Calculated properties

MS-B86bl predicts that Ti2PtCuAl2(11-20) (P-6m2) (8.7 Å film) has a work function of 4.6 eV.
HSE03 gives AgInBi(100) (Immm) (4.2 Å film) a work function of 4.6 eV.
DFT-r2SCAN predicts that a slab model of the (100) surface of ScAuAg (about 9 Å thick, with Cu for the outermost Ag) has a work function of 3.8 eV.
DFT-HSE06 gives a slab model of the (10-10) surface of WCr2 (about 8 Å thick, with V for the outermost Cr) a work function of 4.5 eV.